Simulation summary

Ca4Li2PNSe2 in I4/mmm, no. 139 was studied in r2SCAN+D3(BJ)-ATM, where its formation energy per atom equals -1.4 eV per atom.